K2Zn(SeO3)2 (space group R-3m) by r2SCAN+rVV10 => magnetization M 0.00 μ_B/atom
sodium hexafluorostannate(IV) (space group Fddd) by r2SCAN+rVV10 => magnetization M 0.00 μ_B/atom
Ba₃Ho₄O₉ (space group R32) by r2SCAN (remark: 4f moments left out) => magnetization M 0.00 μ_B/atom
Ca₂BeAsP (space group Cmc2₁) by HSE06 => magnetization M 0.00 μ_B/atom